First-principles data

[r2SCAN] In5AuY6 [Cmmm]: PDOS(EF) of yttrium 4d orbitals per eV per atom of Y = 1.01, PDOS(EF) of gold 5d orbitals per eV per atom of Au = 0.23, PDOS(EF) of indium 5s orbitals per eV per atom of In = 0.038, PDOS(EF) of indium 5p orbitals per eV per atom of In = 0.25
[r2SCAN] YSi3 [I4/mmm]: PDOS(EF) of yttrium 4d orbitals per eV per atom of Y = 0.42, PDOS(EF) of silicon 3p orbitals per eV per atom of Si = 0.21
[r2SCAN] Ga8Pd [I4/mmm]: PDOS(EF) of palladium 4d orbitals per eV per atom of Pd = 0.24, PDOS(EF) of gallium 4s orbitals per eV per atom of Ga = 0.12, PDOS(EF) of gallium 4p orbitals per eV per atom of Ga = 0.31
[r2SCAN] YScPt4Al2 [P-6m2]: PDOS(EF) of yttrium 4d orbitals per eV per atom of Y = 0.63, PDOS(EF) of scandium 3d orbitals per eV per atom of Sc = 0.63, PDOS(EF) of platinum 5d orbitals per eV per atom of Pt = 0.16, PDOS(EF) of aluminum 3p orbitals per eV per atom of Al = 0.62